{"formula": "hexagonal close-packed Os(0001)/rhombohedral Al₂O₃(0001) stack", "xc": "r²SCAN+rVV10", "remark": "this method failed a lab check: work of separation", "work per unit area to separate the interface into two free surfaces [J/m^2]": 1.97}
{"formula": "face-centered cubic Pt(110)/orthorhombic ZrPtGe(001) stack, fit 3", "xc": "r²SCAN+rVV10", "work per unit area to separate the interface into two free surfaces [J/m^2]": 4.44, "shortest film–substrate distance [Å]": 2.42, "Φ(Pt) − Φ(ZrPtGe) [eV]": 0.972}
{"formula": "cubic La₂Hf₂O₇(110)/monoclinic Ba₂TiO₄(101̄) stack", "xc": "r²SCAN+rVV10", "work per unit area to separate the interface into two free surfaces [J/m^2]": 1.02, "shortest film–substrate distance [Å]": 2.04, "interfacial dipole [eV]": 0.756}
{"formula": "rhombohedral KTbS₂(101̄4)/SiO₂(100) [I4̄2d] stack", "xc": "r²SCAN+rVV10", "work per unit area to separate the interface into two free surfaces [J/m^2]": 0.482, "shortest film–substrate distance [Å]": 2.13, "interfacial dipole [eV]": -1.72}
{"formula": "Fm-3m Au(100) on I-4 ZnAl2Se4(001), fit 2", "xc": "r²SCAN+rVV10", "remark": "this method failed a lab check: work of separation", "work per unit area to separate the interface into two free surfaces [J/m^2]": 0.863}
{"formula": "cubic AgCl(110)/monoclinic Al₂O₃(100) stack", "xc": "r²SCAN+rVV10", "work per unit area to separate the interface into two free surfaces [J/m^2]": 0.552, "shortest film–substrate distance [Å]": 2.53, "interfacial dipole [eV]": 0.559}
{"formula": "B1 MgO(100)/cubic SnTe(100) stack", "xc": "r²SCAN+rVV10", "work per unit area to separate the interface into two free surfaces [J/m^2]": 0.410, "shortest film–substrate distance [Å]": 3.09, "interfacial dipole [eV]": -0.399}
{"formula": "hexagonal Ru(101̄0)/cubic ScAl₃(100) stack", "xc": "r²SCAN+rVV10", "work per unit area to separate the interface into two free surfaces [J/m^2]": 4.46, "shortest film–substrate distance [Å]": 2.34, "Φ(Ru) − Φ(ScAl₃) [eV]": 0.414}
{"formula": "F-43m ZnS(110) on P42/mnm SnO2(110), fit 2", "xc": "r²SCAN+rVV10", "work per unit area to separate the interface into two free surfaces [J/m^2]": 0.760, "shortest film–substrate distance [Å]": 1.67, "interfacial dipole [eV]": -0.995}
{"formula": "tetragonal CaMoO₄(001)/chalcopyrite CuBS₂(101) stack", "xc": "r²SCAN+rVV10", "work per unit area to separate the interface into two free surfaces [J/m^2]": 0.601, "shortest film–substrate distance [Å]": 1.94, "interfacial dipole [eV]": -0.359}
{"formula": "hexagonal Re(0001)/Cu3Au-type HfIr₃(111) stack", "xc": "r²SCAN+rVV10", "work per unit area to separate the interface into two free surfaces [J/m^2]": 6.19, "shortest film–substrate distance [Å]": 2.64, "Φ(Re) − Φ(HfIr₃) [eV]": 0.0993}
{"formula": "cubic HoTl(100)/B1 LiF(100) stack", "xc": "r²SCAN+rVV10", "remark": "this method failed a lab check: work of separation", "work per unit area to separate the interface into two free surfaces [J/m^2]": 0.343}
{"formula": "antifluorite-structured Li₂O(111) covered by Hf(0001)", "xc": "r²SCAN+rVV10", "remark": "this method failed a lab check: a work of adhesion's change between two substrates", "reversible work per unit area to separate the interface into two free surfaces [J/m^2]": 0.810, "work of adhesion (lesser of the work of separation and twice the metal surface energy) [J/m^2]": 0.810, "angle of contact [°]": 129}
{"formula": "Pnma BeAl2O4(100) on Pnma AlO2H(100)", "xc": "r²SCAN+rVV10", "work per unit area to separate the interface into two free surfaces [J/m^2]": 1.53, "shortest film–substrate distance [Å]": 1.85, "interfacial dipole [eV]": 0.906}
{"formula": "rhombohedral NaErS₂(101̄4)/tetragonal AlGaAs₂(100) [zincblende (110)] stack, fit 2", "xc": "r²SCAN+rVV10", "work per unit area to separate the interface into two free surfaces [J/m^2]": 0.670, "shortest film–substrate distance [Å]": 2.38, "interfacial dipole [eV]": -1.43}
{"formula": "cubic Fe(100)/tetragonal GeO₂(100) stack", "xc": "r²SCAN+rVV10", "remark": "this method failed a lab check: work of separation", "work per unit area to separate the interface into two free surfaces [J/m^2]": 2.36}
{"formula": "Pnma BaCl2(100) on Fm-3m PbSe(100)", "xc": "r²SCAN+rVV10", "work per unit area to separate the interface into two free surfaces [J/m^2]": 0.347, "shortest film–substrate distance [Å]": 2.93, "interfacial dipole [eV]": 0.0383}
{"formula": "fluorite-structured ThO₂(111) covered by Hf(0001)", "xc": "r²SCAN+rVV10", "remark": "this method failed a lab check: a work of adhesion's change between two substrates", "reversible work per unit area to separate the interface into two free surfaces [J/m^2]": 1.56, "work of adhesion (lesser of the work of separation and twice the metal surface energy) [J/m^2]": 1.56, "angle of contact [°]": 106}
{"formula": "P63/mmc Os(10-10) on P4/nmm SnO(001)", "xc": "r²SCAN+rVV10", "remark": "this method failed a lab check: work of separation", "work per unit area to separate the interface into two free surfaces [J/m^2]": 2.09}
{"formula": "hexagonal Mg(0001)/tetragonal FePt(101) stack", "xc": "r²SCAN+rVV10", "work per unit area to separate the interface into two free surfaces [J/m^2]": 2.70, "shortest film–substrate distance [Å]": 2.54, "Φ(Mg) − Φ(FePt) [eV]": -0.955}
{"formula": "cubic BaF₂(111)/orthorhombic YCuS₂(100) stack", "xc": "r²SCAN+rVV10", "work per unit area to separate the interface into two free surfaces [J/m^2]": 0.960, "shortest film–substrate distance [Å]": 2.16, "interfacial dipole [eV]": -1.58}
{"formula": "cubic CdF₂(110)/monoclinic LaTaO₄(100) stack", "xc": "r²SCAN+rVV10", "work per unit area to separate the interface into two free surfaces [J/m^2]": 1.89, "shortest film–substrate distance [Å]": 2.21, "interfacial dipole [eV]": 0.0480}
{"formula": "P21212 Pd7Se4(010) on Fm-3m Cu(100)", "xc": "r²SCAN+rVV10", "work per unit area to separate the interface into two free surfaces [J/m^2]": 2.64, "shortest film–substrate distance [Å]": 2.43, "Φ(Pd₇Se₄) − Φ(Cu) [eV]": 0.302}
{"formula": "tetragonal YPO₄(100)/trigonal BaZnO₂(101̄0) stack", "xc": "r²SCAN+rVV10", "work per unit area to separate the interface into two free surfaces [J/m^2]": 1.42, "shortest film–substrate distance [Å]": 2.18, "interfacial dipole [eV]": 2.76}
{"formula": "rhombohedral PdCoO₂(011̄2)/hexagonal Tm(0001) stack", "xc": "r²SCAN+rVV10", "work per unit area to separate the interface into two free surfaces [J/m^2]": 4.61, "shortest film–substrate distance [Å]": 2.02, "Φ(PdCoO₂) − Φ(Tm) [eV]": 1.54}
{"formula": "B1 LiF(100)/orthorhombic perovskite BaTiO₃(100) stack", "xc": "r²SCAN+rVV10", "work per unit area to separate the interface into two free surfaces [J/m^2]": 1.39, "shortest film–substrate distance [Å]": 2.09, "interfacial dipole [eV]": -0.724}
{"formula": "hexagonal Pt₂B(0001)/triclinic Bi₄O₇(110) stack", "xc": "r²SCAN+rVV10", "remark": "this method failed a lab check: work of separation", "work per unit area to separate the interface into two free surfaces [J/m^2]": 1.16}
{"formula": "hexagonal BN(0001)/rhombohedral ZrCl₂(0001) stack, fit 2", "xc": "r²SCAN+rVV10", "work per unit area to separate the interface into two free surfaces [J/m^2]": 0.311, "shortest film–substrate distance [Å]": 3.30, "interfacial dipole [eV]": -0.0555}
{"formula": "hexagonal ScB₂(112̄0)/4H SiC(112̄0) stack", "xc": "r²SCAN+rVV10", "remark": "this method failed a lab check: work of separation", "work per unit area to separate the interface into two free surfaces [J/m^2]": 3.61}
{"formula": "cubic LiBr(100)/rhombohedral RbLaO₂(101̄4) stack", "xc": "r²SCAN+rVV10", "work per unit area to separate the interface into two free surfaces [J/m^2]": 0.673, "shortest film–substrate distance [Å]": 1.89, "interfacial dipole [eV]": 2.45}
{"formula": "face-centered cubic Pd(111)/monoclinic MoO₂(010) stack", "xc": "r²SCAN+rVV10", "work per unit area to separate the interface into two free surfaces [J/m^2]": 1.77, "shortest film–substrate distance [Å]": 1.99, "Φ(Pd) − Φ(MoO₂) [eV]": -0.824}
{"formula": "orthorhombic CaSnO₃(001)/tetragonal Ga₂AsP(112) [zincblende (110)] stack, fit 4", "xc": "r²SCAN+rVV10", "work per unit area to separate the interface into two free surfaces [J/m^2]": 1.35, "shortest film–substrate distance [Å]": 1.96, "interfacial dipole [eV]": -1.13}